Computed values

| crystal | case | theory | remark | result |
|---|---|---|---|---|
| In-Ga-Zn oxide (amorphous, 4:2:3 metal atomic ratio) | In atom (neighbours O at 2.04, 2.05, 2.07 and 2.08 Å; nearest metal Ga at 3.27 Å; 4.55 Å from the defect) at an O vacancy (charge +1; the missing O was bonded to 1 In, 1 Ga and 2 Zn; nearest metals Ga at 1.7 Å, Zn at 2.1 Å, Zn at 2.2 Å, In at 2.4 Å and Zn at 3.5 Å) | HSE06 on r²SCAN geometries | not checked against measurements; a learned potential made the glass; this method's Ga and In couplings were 30 to 70% too small in two measured radicals; the isotropic part lacks core polarization; this form is never the stable one in HSE06 | isotropic hyperfine parameter a for In-115 89.0 MHz; ¹¹⁵In HFCC (smallest-magnitude principal component) 86.0 MHz; intermediate-magnitude principal value of the ¹¹⁵In hyperfine tensor 86.0 MHz; strongest principal hyperfine coupling to the indium-115 nucleus 95.0 MHz |
| amorphous InGaZnO4 of low density (4.75 g/cm³) | In atom (neighbours O at 2.04, 2.11, 2.15, 2.20, 2.27 and 2.56 Å; nearest metal Ga at 2.98 Å; 4.57 Å from the defect) at an O vacancy (charge +1; the missing O was bonded to 3 In; nearest metals In at 2.0 Å, In at 2.2 Å, In at 2.3 Å, Ga at 3.3 Å and Ga at 3.7 Å) | HSE06 on r²SCAN geometries | not checked against measurements; a learned potential made the glass; this method's Ga and In couplings were 30 to 70% too small in two measured radicals; the isotropic part lacks core polarization; this form is never the stable one in HSE06 | isotropic hyperfine parameter a for In-115 97.0 MHz; ¹¹⁵In HFCC (smallest-magnitude principal component) 96.0 MHz; intermediate-magnitude principal value of the ¹¹⁵In hyperfine tensor 96.0 MHz; strongest principal hyperfine coupling to the indium-115 nucleus 100 MHz |
| amorphous In-Ga-Zn oxide (In:Ga:Zn = 2:2:1) | In atom (neighbours O at 2.11, 2.16, 2.16, 2.17, 2.28 and 2.39 Å; nearest metal Ga at 3.06 Å; 2.95 Å from the defect) at interstitial H (charge 0; as H on metal; nearest metals Zn at 1.7 Å, Ga at 1.9 Å, In at 2.9 Å, Ga at 3.1 Å and In at 3.1 Å) | r2SCAN | a learned potential made the glass; the structure isn't a minimum in HSE06; this method's Ga and In couplings were 30 to 70% too small in two measured radicals; the isotropic part lacks core polarization; this form is never the stable one in HSE06 | isotropic hyperfine parameter a for In-115 -39.2 MHz; ¹¹⁵In HFCC (smallest-magnitude principal component) -38.4 MHz; intermediate-magnitude principal value of the ¹¹⁵In hyperfine tensor -38.5 MHz; strongest principal hyperfine coupling to the indium-115 nucleus -40.7 MHz |
| amorphous In-Ga oxide (In:Ga = 2:1) | In atom (neighbours O at 2.11, 2.13, 2.17, 2.22 and 2.24 Å; nearest metal Ga at 3.10 Å; 4.09 Å from the defect) at an O vacancy (charge +1; the missing O was bonded to 2 In and 2 Ga; nearest metals In at 1.8 Å, Ga at 2.0 Å, In at 2.3 Å, Ga at 2.8 Å and Ga at 3.4 Å) | HSE06 on r²SCAN geometries | not checked against measurements; a learned potential made the glass; it may ionize in a larger cell; this method's Ga and In couplings were 30 to 70% too small in two measured radicals; the isotropic part lacks core polarization; this form is never the stable one in HSE06 | isotropic hyperfine parameter a for In-115 194 MHz; ¹¹⁵In HFCC (smallest-magnitude principal component) 191 MHz; intermediate-magnitude principal value of the ¹¹⁵In hyperfine tensor 192 MHz; strongest principal hyperfine coupling to the indium-115 nucleus 199 MHz |
| In-Ga-Zn oxide (amorphous, 1:1:2 metal atomic ratio) | In atom (neighbours O at 2.08, 2.11 and 2.15 Å; nearest metal Zn at 2.70 Å; 2.45 Å from the defect) with the most spin in its sphere at an O vacancy holding one H (charge 0; as H on metal; the missing O was bonded to 1 In, 1 Ga and 2 Zn; nearest metals Ga at 1.8 Å, Zn at 2.3 Å, In at 2.5 Å, Zn at 2.5 Å and Ga at 3.4 Å) | LAK on r²SCAN geometries | not checked against measurements; a learned potential made the glass; the isotropic part lacks core polarization; this form is never the stable one in HSE06 | isotropic hyperfine parameter a for In-115 5637 MHz; ¹¹⁵In HFCC (smallest-magnitude principal component) 5532 MHz; intermediate-magnitude principal value of the ¹¹⁵In hyperfine tensor 5539 MHz; strongest principal hyperfine coupling to the indium-115 nucleus 5842 MHz |
| In-Ga-Zn oxide (amorphous, 3:1:1 metal atomic ratio) | In atom (neighbours O at 2.14, 2.16, 2.19, 2.22, 2.26 and 2.27 Å; nearest metal In at 3.04 Å; 3.77 Å from the defect) at an O vacancy holding one H (charge 0; as H on metal; the missing O was bonded to 3 In; nearest metals In at 2.0 Å, In at 2.1 Å, In at 2.1 Å, Ga at 3.5 Å and In at 3.8 Å) | r2SCAN | not checked against measurements; a learned potential made the glass; it may ionize in a larger cell; this method's Ga and In couplings were 30 to 70% too small in two measured radicals; the isotropic part lacks core polarization; this form is never the stable one in HSE06 | isotropic hyperfine parameter a for In-115 110 MHz; ¹¹⁵In HFCC (smallest-magnitude principal component) 108 MHz; intermediate-magnitude principal value of the ¹¹⁵In hyperfine tensor 108 MHz; strongest principal hyperfine coupling to the indium-115 nucleus 113 MHz |
| In-Ga-Zn oxide (amorphous, 2:1:1 metal atomic ratio) | In atom (neighbours O at 2.09, 2.13, 2.15, 2.60 and 2.61 Å; nearest metal Zn at 3.04 Å; 2.01 Å from the defect) with the most spin in its sphere at an O vacancy (charge +1; the missing O was bonded to 2 In and 2 Zn; nearest metals Zn at 1.8 Å, Zn at 1.9 Å, In at 2.0 Å, In at 2.4 Å and Ga at 3.7 Å) | HSE06 on r²SCAN geometries | not checked against measurements; a learned potential made the glass; it may ionize in a larger cell; this method's Ga and In couplings were 30 to 70% too small in two measured radicals; the isotropic part lacks core polarization; this form is never the stable one in HSE06 | isotropic hyperfine parameter a for In-115 2100 MHz; ¹¹⁵In HFCC (smallest-magnitude principal component) 2054 MHz; intermediate-magnitude principal value of the ¹¹⁵In hyperfine tensor 2058 MHz; strongest principal hyperfine coupling to the indium-115 nucleus 2187 MHz |
| In-Ga-Zn oxide (amorphous, 1:3:6 metal atomic ratio) | In atom (neighbours O at 2.17, 2.17, 2.18, 2.19, 2.25 and 2.25 Å; nearest metal Zn at 2.98 Å; 4.71 Å from the defect) at an O vacancy (charge +1; the missing O was bonded to 4 Zn; nearest metals Zn at 1.9 Å, Zn at 2.0 Å, Zn at 2.3 Å, Zn at 2.5 Å and Zn at 2.6 Å) | r2SCAN | not checked against measurements; a learned potential made the glass; it may ionize in a larger cell; this method's Ga and In couplings were 30 to 70% too small in two measured radicals; the isotropic part lacks core polarization; this form is never the stable one in HSE06 | isotropic hyperfine parameter a for In-115 130 MHz; ¹¹⁵In HFCC (smallest-magnitude principal component) 129 MHz; intermediate-magnitude principal value of the ¹¹⁵In hyperfine tensor 129 MHz; strongest principal hyperfine coupling to the indium-115 nucleus 131 MHz |
| amorphous In-Ga-Zn oxide (In:Ga:Zn = 2:1:2) | In atom (neighbours O at 2.08, 2.08, 2.10 and 2.11 Å; nearest metal Zn at 3.23 Å; 4.71 Å from the defect) at an O vacancy (charge +1; the missing O was bonded to 1 In, 1 Ga and 1 Zn; nearest metals Ga at 1.7 Å, Zn at 1.9 Å, In at 2.1 Å, Zn at 3.3 Å and In at 3.4 Å) | r2SCAN | not checked against measurements; a learned potential made the glass; this method's Ga and In couplings were 30 to 70% too small in two measured radicals; the isotropic part lacks core polarization; this form is never the stable one in HSE06 | isotropic hyperfine parameter a for In-115 128 MHz; ¹¹⁵In HFCC (smallest-magnitude principal component) 125 MHz; intermediate-magnitude principal value of the ¹¹⁵In hyperfine tensor 125 MHz; strongest principal hyperfine coupling to the indium-115 nucleus 134 MHz |
| amorphous In-Ga-Zn oxide (In:Ga:Zn = 3:2:1) | In atom (neighbours O at 2.03, 2.06, 2.14 and 2.17 Å; nearest metal In at 3.16 Å; 2.7 Å from the defect) at an O vacancy (charge +1; the missing O was bonded to 2 In, 1 Ga and 1 Zn; nearest metals Ga at 2.0 Å, Zn at 2.5 Å, In at 2.7 Å, In at 3.1 Å and In at 3.6 Å) | LAK on r²SCAN geometries | not checked against measurements; a learned potential made the glass; it may ionize in a larger cell; the isotropic part lacks core polarization; this form is never the stable one in HSE06 | isotropic hyperfine parameter a for In-115 110 MHz; ¹¹⁵In HFCC (smallest-magnitude principal component) 106 MHz; intermediate-magnitude principal value of the ¹¹⁵In hyperfine tensor 106 MHz; strongest principal hyperfine coupling to the indium-115 nucleus 119 MHz |
| amorphous In-Ga-Zn oxide (In:Ga:Zn = 2:1:3) | In atom (neighbours O at 2.04, 2.11, 2.12, 2.15 and 2.26 Å; nearest metal Ga at 2.93 Å; 4.78 Å from the defect) at an O vacancy (charge +1; the missing O was bonded to 2 In and 1 Zn; nearest metals In at 2.1 Å, In at 2.3 Å, Zn at 2.3 Å, In at 3.0 Å and In at 3.2 Å) | r2SCAN | not checked against measurements; a learned potential made the glass; this method's Ga and In couplings were 30 to 70% too small in two measured radicals; the isotropic part lacks core polarization; this form is never the stable one in HSE06 | isotropic hyperfine parameter a for In-115 130 MHz; ¹¹⁵In HFCC (smallest-magnitude principal component) 127 MHz; intermediate-magnitude principal value of the ¹¹⁵In hyperfine tensor 127 MHz; strongest principal hyperfine coupling to the indium-115 nucleus 137 MHz |
| indium gallium oxide (amorphous, 1 In per 1 Ga) | In atom (neighbours O at 2.11, 2.19, 2.21, 2.24, 2.28, 2.50 and 2.53 Å; nearest metal In at 3.10 Å; 5.0 Å from the defect) at an O vacancy holding two H (charge +1; as H2; the missing O was bonded to 1 In and 2 Ga; nearest metals Ga at 1.8 Å, In at 2.1 Å, Ga at 3.0 Å, Ga at 3.0 Å and Ga at 3.2 Å) | r2SCAN | not checked against measurements; a learned potential made the glass; it may ionize in a larger cell; this method's Ga and In couplings were 30 to 70% too small in two measured radicals; the isotropic part lacks core polarization; this form is never the stable one in HSE06 | isotropic hyperfine parameter a for In-115 199 MHz; ¹¹⁵In HFCC (smallest-magnitude principal component) 198 MHz; intermediate-magnitude principal value of the ¹¹⁵In hyperfine tensor 198 MHz; strongest principal hyperfine coupling to the indium-115 nucleus 203 MHz |
| amorphous In-Zn oxide (In:Zn = 1:5) | In atom (neighbours O at 2.13, 2.15, 2.17, 2.23, 2.32 and 2.36 Å; nearest metal Zn at 3.15 Å; 5.19 Å from the defect) at an O vacancy holding one H (charge 0; as H on metal; the missing O was bonded to 1 In and 2 Zn; nearest metals In at 1.7 Å, Zn at 2.2 Å, Zn at 2.5 Å, Zn at 2.6 Å and Zn at 3.1 Å) | LAK on r²SCAN geometries | not checked against measurements; a learned potential made the glass; the isotropic part lacks core polarization; this form is never the stable one in HSE06 | isotropic hyperfine parameter a for In-115 -17.0 MHz; ¹¹⁵In HFCC (smallest-magnitude principal component) -15.5 MHz; intermediate-magnitude principal value of the ¹¹⁵In hyperfine tensor -17.7 MHz; strongest principal hyperfine coupling to the indium-115 nucleus -17.8 MHz |
| In-Ga-Zn oxide (amorphous, 1:1:4 metal atomic ratio) | In atom (neighbours O at 2.07, 2.13, 2.17, 2.26, 2.34 and 2.35 Å; nearest metal Ga at 2.96 Å; 4.66 Å from the defect) at an O vacancy (charge +1; the missing O was bonded to 4 Zn; nearest metals Zn at 1.8 Å, Zn at 1.9 Å, Zn at 2.0 Å, Zn at 3.0 Å and Zn at 3.3 Å) | r2SCAN | not checked against measurements; a learned potential made the glass; it may ionize in a larger cell; this method's Ga and In couplings were 30 to 70% too small in two measured radicals; the isotropic part lacks core polarization; this form is never the stable one in HSE06 | isotropic hyperfine parameter a for In-115 152 MHz; ¹¹⁵In HFCC (smallest-magnitude principal component) 151 MHz; intermediate-magnitude principal value of the ¹¹⁵In hyperfine tensor 151 MHz; strongest principal hyperfine coupling to the indium-115 nucleus 154 MHz |
| In-Ga-Zn oxide (amorphous, 1:2:1 metal atomic ratio) | In atom (neighbours O at 2.10, 2.10, 2.11, 2.16 and 2.28 Å; nearest metal Zn at 2.91 Å; 2.39 Å from the defect) at an O vacancy (charge +1; the missing O was bonded to 1 In, 2 Ga and 1 Zn; nearest metals Ga at 1.8 Å, In at 2.4 Å, Ga at 2.4 Å, Zn at 2.4 Å and Ga at 3.5 Å) | LAK on r²SCAN geometries | not checked against measurements; a learned potential made the glass; the isotropic part lacks core polarization; this form is never the stable one in HSE06 | isotropic hyperfine parameter a for In-115 76.0 MHz; ¹¹⁵In HFCC (smallest-magnitude principal component) 68.0 MHz; intermediate-magnitude principal value of the ¹¹⁵In hyperfine tensor 69.0 MHz; strongest principal hyperfine coupling to the indium-115 nucleus 91.0 MHz |
| indium gallium oxide (amorphous, 3 In per 1 Ga) | In atom (neighbours O at 2.11, 2.11, 2.17, 2.17 and 2.24 Å; nearest metal In at 3.09 Å; 2.2 Å from the defect) at an O vacancy (charge +1; the missing O was bonded to 4 In; nearest metals In at 2.0 Å, In at 2.2 Å, In at 2.3 Å, In at 3.0 Å and Ga at 3.2 Å) | r2SCAN | not checked against measurements; a learned potential made the glass; it may ionize in a larger cell; this method's Ga and In couplings were 30 to 70% too small in two measured radicals; the isotropic part lacks core polarization; this form is never the stable one in HSE06 | isotropic hyperfine parameter a for In-115 389 MHz; ¹¹⁵In HFCC (smallest-magnitude principal component) 375 MHz; intermediate-magnitude principal value of the ¹¹⁵In hyperfine tensor 377 MHz; strongest principal hyperfine coupling to the indium-115 nucleus 414 MHz |
| indium zinc oxide (amorphous, 5 In per 1 Zn) | In atom (neighbours O at 2.03, 2.09, 2.13, 2.16 and 2.23 Å; H at 2.03 Å; nearest metal In at 3.17 Å; 2.03 Å from the defect) at interstitial H (charge 0; as H on metal; nearest metals In at 2.0 Å, In at 2.1 Å, Zn at 3.1 Å, In at 3.2 Å and In at 3.5 Å) | HSE06 on r²SCAN geometries | a learned potential made the glass; the structure isn't a minimum in HSE06; this method's Ga and In couplings were 30 to 70% too small in two measured radicals; the isotropic part lacks core polarization; this form is never the stable one in HSE06 | isotropic hyperfine parameter a for In-115 -358 MHz; ¹¹⁵In HFCC (smallest-magnitude principal component) -333 MHz; intermediate-magnitude principal value of the ¹¹⁵In hyperfine tensor -368 MHz; strongest principal hyperfine coupling to the indium-115 nucleus -373 MHz |
| amorphous In-Zn oxide (In:Zn = 1:1) | In atom (neighbours O at 2.05, 2.07, 2.09 and 2.13 Å; nearest metal In at 3.11 Å; 2.18 Å from the defect) at an O vacancy (charge +1; the missing O was bonded to 3 In; nearest metals In at 2.2 Å, In at 2.2 Å, In at 2.4 Å, Zn at 3.2 Å and Zn at 3.4 Å) | HSE06 on r²SCAN geometries | not checked against measurements; a learned potential made the glass; it may ionize in a larger cell; this method's Ga and In couplings were 30 to 70% too small in two measured radicals; the isotropic part lacks core polarization; this form is never the stable one in HSE06 | isotropic hyperfine parameter a for In-115 1252 MHz; ¹¹⁵In HFCC (smallest-magnitude principal component) 1209 MHz; intermediate-magnitude principal value of the ¹¹⁵In hyperfine tensor 1215 MHz; strongest principal hyperfine coupling to the indium-115 nucleus 1331 MHz |
| am-In2O3 | In atom (neighbours O at 2.04, 2.09 and 2.19 Å; nearest metal In at 3.19 Å; 2.46 Å from the defect) with the most spin in its sphere at an O vacancy holding one H (charge 0; as H on metal; the missing O was bonded to 3 In; nearest metals In at 2.1 Å, In at 2.5 Å, In at 2.5 Å, In at 3.3 Å and In at 3.6 Å) | HSE06 on r²SCAN geometries | not checked against measurements; a learned potential made the glass; it may ionize in a larger cell; this method's Ga and In couplings were 30 to 70% too small in two measured radicals; the isotropic part lacks core polarization; this form is never the stable one in HSE06 | isotropic hyperfine parameter a for In-115 5274 MHz; ¹¹⁵In HFCC (smallest-magnitude principal component) 5172 MHz; intermediate-magnitude principal value of the ¹¹⁵In hyperfine tensor 5175 MHz; strongest principal hyperfine coupling to the indium-115 nucleus 5476 MHz |
| indium gallium oxide (amorphous, 1 In per 5 Ga) | In atom (neighbours O at 2.06, 2.11, 2.14, 2.14, 2.41 and 2.52 Å; nearest metal Ga at 2.92 Å; 3.45 Å from the defect) at interstitial H (charge 0; as H on metal; nearest metals Ga at 2.2 Å, Ga at 2.9 Å, In at 3.1 Å, Ga at 3.3 Å and Ga at 3.3 Å) | r2SCAN | a learned potential made the glass; the structure isn't a minimum in HSE06; this method's Ga and In couplings were 30 to 70% too small in two measured radicals; the isotropic part lacks core polarization; this form is never the stable one in HSE06 | isotropic hyperfine parameter a for In-115 -11.1 MHz; ¹¹⁵In HFCC (smallest-magnitude principal component) -10.5 MHz; intermediate-magnitude principal value of the ¹¹⁵In hyperfine tensor -11.2 MHz; strongest principal hyperfine coupling to the indium-115 nucleus -11.7 MHz |
| In-Ga-Zn oxide (amorphous, 4:1:1 metal atomic ratio) | In atom (neighbours O at 2.09, 2.09, 2.11, 2.24, 2.30 and 2.51 Å; nearest metal Zn at 3.23 Å; 2.45 Å from the defect) at interstitial H (charge 0; as H on metal; nearest metals Zn at 1.7 Å, In at 2.5 Å, In at 2.7 Å, Zn at 2.9 Å and In at 3.1 Å) | LAK on r²SCAN geometries | a learned potential made the glass; the structure isn't a minimum in HSE06; the isotropic part lacks core polarization; this form is never the stable one in HSE06 | isotropic hyperfine parameter a for In-115 -98.0 MHz; ¹¹⁵In HFCC (smallest-magnitude principal component) -95.0 MHz; intermediate-magnitude principal value of the ¹¹⁵In hyperfine tensor -98.0 MHz; strongest principal hyperfine coupling to the indium-115 nucleus -102 MHz |
| In-Ga-Zn oxide (amorphous, 3:1:2 metal atomic ratio) | In atom (neighbours O at 2.11, 2.12, 2.13, 2.19, 2.24 and 2.31 Å; nearest metal Ga at 3.01 Å; 2.66 Å from the defect) at interstitial H (charge 0; as H on metal; nearest metals Zn at 1.7 Å, In at 2.6 Å, In at 2.7 Å, Zn at 3.0 Å and Ga at 3.0 Å) | r2SCAN | a learned potential made the glass; the structure isn't a minimum in HSE06; this method's Ga and In couplings were 30 to 70% too small in two measured radicals; the isotropic part lacks core polarization; this form is never the stable one in HSE06 | isotropic hyperfine parameter a for In-115 -50.2 MHz; ¹¹⁵In HFCC (smallest-magnitude principal component) -47.9 MHz; intermediate-magnitude principal value of the ¹¹⁵In hyperfine tensor -49.2 MHz; strongest principal hyperfine coupling to the indium-115 nucleus -53.6 MHz |
| In-Ga-Zn oxide (amorphous, 1:3:2 metal atomic ratio) | In atom (neighbours O at 2.07, 2.07, 2.12, 2.18 and 2.21 Å; nearest metal Zn at 3.03 Å; 4.06 Å from the defect) at an O vacancy (charge +1; the missing O was bonded to 2 In, 1 Ga and 1 Zn; nearest metals In at 1.7 Å, Ga at 1.8 Å, Zn at 2.6 Å, In at 2.6 Å and Ga at 3.7 Å) | r2SCAN | not checked against measurements; a learned potential made the glass; this method's Ga and In couplings were 30 to 70% too small in two measured radicals; the isotropic part lacks core polarization; this form is never the stable one in HSE06 | isotropic hyperfine parameter a for In-115 -24.3 MHz; ¹¹⁵In HFCC (smallest-magnitude principal component) -23.8 MHz; intermediate-magnitude principal value of the ¹¹⁵In hyperfine tensor -24.5 MHz; strongest principal hyperfine coupling to the indium-115 nucleus -24.7 MHz |
| amorphous In-Ga-Zn oxide (In:Ga:Zn = 5:1:3) | In atom (neighbours O at 2.12, 2.12, 2.13, 2.18, 2.39 and 2.50 Å; nearest metal Zn at 3.01 Å; 5.82 Å from the defect) at an O vacancy holding one H (charge 0; as H on metal; the missing O was bonded to 2 In, 1 Ga and 1 Zn; nearest metals Ga at 2.0 Å, In at 2.1 Å, In at 2.2 Å, Zn at 2.4 Å and In at 3.4 Å) | HSE06 on r²SCAN geometries | not checked against measurements; a learned potential made the glass; this method's Ga and In couplings were 30 to 70% too small in two measured radicals; the isotropic part lacks core polarization; this form is never the stable one in HSE06 | isotropic hyperfine parameter a for In-115 27.6 MHz; ¹¹⁵In HFCC (smallest-magnitude principal component) 26.3 MHz; intermediate-magnitude principal value of the ¹¹⁵In hyperfine tensor 26.4 MHz; strongest principal hyperfine coupling to the indium-115 nucleus 30.1 MHz |
| In-Ga-Zn oxide (amorphous, 2:3:1 metal atomic ratio) | In atom (neighbours O at 2.07, 2.10, 2.11, 2.12 and 2.20 Å; nearest metal Ga at 3.11 Å; 5.01 Å from the defect) at an O vacancy (charge +1; the missing O was bonded to 3 In; nearest metals In at 1.7 Å, In at 2.2 Å, In at 2.3 Å, Ga at 3.1 Å and Zn at 3.4 Å) | r2SCAN | not checked against measurements; a learned potential made the glass; this method's Ga and In couplings were 30 to 70% too small in two measured radicals; the isotropic part lacks core polarization; this form is never the stable one in HSE06 | isotropic hyperfine parameter a for In-115 136 MHz; ¹¹⁵In HFCC (smallest-magnitude principal component) 132 MHz; intermediate-magnitude principal value of the ¹¹⁵In hyperfine tensor 132 MHz; strongest principal hyperfine coupling to the indium-115 nucleus 144 MHz |
| indium zinc oxide (amorphous, 1 In per 2 Zn) | metal with the most spin at an O vacancy (charge +1) | HSE06 on r²SCAN geometries | not checked against measurements; a learned potential made the glass; this method's Ga and In couplings were 30 to 70% too small in two measured radicals; the isotropic part lacks core polarization; such forms are almost never the stable ones; most sites may ionize in a larger cell; some sites aren't minima in HSE06 | isotropic ¹¹⁵In hyperfine coupling (mean over 12 sites where that is In) 2438 MHz; isotropic hyperfine coupling constant (hfcc) of indium-115, minimum for the 12 sites in which that atom is indium 1320 MHz; Fermi-contact term of the ¹¹⁵In hyperfine interaction (highest value among 12 sites where that atom is In) 3959 MHz; scatter (1σ) of the isotropic ¹¹⁵In hyperfine coupling (over 12 sites where that is In) 687 MHz |